Simulation summary

With r2SCAN+D3(BJ), we obtain for a two-dimensional crystal of CdI2-type vanadium(II) bromide [P-3m1] (4-layer) (remark: not the ground state) a magnetic moment of 1.00 μB/atom.

Calculations on a Sb dopant on an As site (site 2 of 5) in BeAs2 [C2/c] (1 out of 16) with HSE12s yield a calculated maximum gap around the Fermi energy of 0.936 eV and a calculated occupied-unoccupied gap of 0.936 eV.

With BEEF-vdW, we obtain for HfRh6Sn [P4/mmm] a DOS within ~0.4 eV of EF of 0.937 states/eV per atom.

Calculations on NiAgCu4Al2 [R3m] with EAM (force field) yield a volume of 13.8 Å³/atom.

Calculations on In4PAs3 [Pmn2_1] with r2SCAN yield a calculated smallest direct gap of 0.252 eV.

With PET-OMat-S (machine-learned potential), we obtain for the CuAl2Se4(101) surface [I-42m] (slab thickness = 19.1 Å) a surface energy γ of 0.53 J m⁻².

Calculations on an Au dopant on a Pd site in PdAgZn2 [P4/mmm] (1 out of 8) with PBEsol yield a substitution energy of 0.73 eV.

With MVS, we obtain for the (100) surface of BaCuCrAs2 [I-4m2] (6.1 Å film) (remark: doubtful: the cells may differ in a second way, such as a distortion that only some of them made, so their differences needn't come from the stated change) a workfunction of 3.33 eV.

Calculations on Y4ScSiTe5 [C2/m] with MACE-MPA-0 (machine-learned potential) yield an enthalpy of formation of -1.30 eV atom⁻¹.

With HSE06+D3(BJ), we obtain for a neutral Ga monovacancy (site 7 of 8) in Ga8Te4SeS3 [Pm] (32-atom supercell) a calculated occupied-unoccupied gap of 0.000 eV.

With PBEsol+DMFT, we obtain for the RhNiZn2(110) surface [Fm-3m] (slab thickness = 8.2 Å) a highest long-lived on-site d-electron moment in the paramagnetic (PM) phase of 0.236 μ_B, a largest instantaneous d-shell magnetic moment of 1.017 μ_B and a quasiparticle mass enhancement factor m*/mb of 1.561.

Calculations on Rb2NaIrCl6 [P-3m1] with r2SCAN+SOC yield a calculated smallest direct gap of 2.211 eV.

Calculations on the Mg3La4Co2(110) surface [P2/m] (slab thickness = 9.9 Å) with HSE03 yield a workfunction of 2.81 eV.

With r2SCAN, we obtain for the ZrPd5In4(110) surface [P4/mmm] (slab thickness = 9.4 Å) a workfunction of 4.35 eV.

With r2SCAN+SOC, we obtain for Ir5RhAl6 [Cmmm] a calculated Eg of 0.00 eV.

With HSE06, we obtain for the Hf3TaNb2C6(010) surface [C2/m] (slab thickness = 4.8 Å) a DOS within ~0.2 eV of EF of 0.310 states/eV per atom.